DFT results

Calculations on C8H8N2Se2 (C2/c) (external pressure of 3 GPa) with GW (G0W0 from PBEsol) yield a theoretical band gap of 1.85 eV.

With r2SCAN, we obtain for Mg2AuInS4 (I-42m) (+2% biaxial strain in the (001) plane) a volume per atom of 23.5 Å3/atom.

Calculations on SnC6Si (Amm2) with PBEsol yield a theoretical density of 2.629 g/cm³, a mean nearest-neighbour distance of 1.543 Å, a unit-cell edge length a of 2.530 Å, a lattice constant b of 7.597 Å, a cell length c of 14.39 Å and a mean bond length between the C site and its 4 nearest neighbours of 1.872 Å.

With HSE06, we obtain for Pd3Pt2Fe3 (R-3m) (lattice fixed to that of Co3Pt2Fe3) an electronic DOS in a window of about ±0.2 eV centered on the Fermi energy of 0.348 states/eV per atom, a spin polarisation near the Fermi level of -43.34 % and a maximum spin magnetic moment on a single atom of 3.529 μ_B.

Calculations on CrFeH (Pmma) (-0.75% biaxial strain in the (100) plane) with rVV10 yield an electronic DOS in a window of about ±0.2 eV centered on the Fermi energy of 0.773 states/eV per atom.

With HSE06, we obtain for Cr7Sn (Pm-3) a theoretical band gap of 0.00 eV.

With r2SCAN, we obtain for BaLu2PdO5 (P4/mbm) a harmonic average of the effective mass of holes over crystal directions of 2.117 mₑ and a median ħω of optical transitions of 7.911 eV.

Calculations on L12 Ni3Ge with SOGGA11 yield an electronic DOS in a window of about ±0.4 eV centered on the Fermi energy of 0.717 states/eV per atom.

Calculations on Ga2Al2NAs3 (P3m1) with B3PW91 yield a theoretical smallest direct gap of 0.439 eV.

Calculations on Nb2Rh2AlSb (I-42d) (on the lattice of Nb2Rh2InSb) with PET-OMAD-S (machine-learned potential) yield an incompressibility of 126 GPa.

With r2SCAN, we obtain for Cd7SSe5Te (R3m) an enthalpy of formation of -0.61 eV per atom.

Calculations on SnPt3S8 (C2/m) (-2.4% biaxial strain in the (100) plane) with rev-vdW-DF2 yield a theoretical smallest direct gap of 1.007 eV.